First-principles data

Crystal  Space group  Case  Theory  Remark  Result
pyrite-type MgO2  -  substitutional Li on the Mg site (Li_Mg), substitution level 1/16  r2SCAN+D3(BJ)-ATM  -  total spin magnetic moment of the cell 1 Bohr magnetons; maximum site-projected spin moment 0.070 Bohr magnetons
WMoS4  Cm  Sc substituting for Mo (site 1 of 2), 1 in 6  DFT-PBEsol  doubtful  total spin magnetic moment of the cell 0.250 Bohr magnetons; maximum site-projected spin moment 0.092 Bohr magnetons
MgCdZn4S6  R3  neutral Cd vacancy, 48-atom cell  DFT-PBEsol  doubtful: the moment doesn't fit the electron count, so bands are partly filled on this k-mesh  total spin magnetic moment of the cell 1.25 Bohr magnetons; maximum site-projected spin moment 0.161 Bohr magnetons
monoclinic Al2B5N7  Cm  substitutional Cd on the Al site (Cd_Al), substitution level 1/6  DFT-r2SCAN  -  total spin magnetic moment of the cell 1 Bohr magnetons; maximum site-projected spin moment 0.164 Bohr magnetons
RbKAuSb  P21/m  neutral K vacancy, 32-atom cell  DFT-r2SCAN  -  total spin magnetic moment of the cell 1 Bohr magnetons
tetragonal K2CdTiO4  I-4  substitutional vanadium on the Ti site, substitution level 1/4  DFT-r2SCAN  -  total spin magnetic moment of the cell 1 Bohr magnetons; maximum site-projected spin moment 0.890 Bohr magnetons
monoclinic Sr2InNbO6  P21/c  substitutional Ge on the Nb site (Ge_Nb), substitution level 1/4  r2SCAN+D3(BJ)-ATM  -  total spin magnetic moment of the cell 1 Bohr magnetons; maximum site-projected spin moment 0.182 Bohr magnetons
ZrCoZn  P31m  Au substituting for Co (9-fold site), 1 in 9  BEEF-vdW  doubtful  total spin magnetic moment of the cell 1.251 Bohr magnetons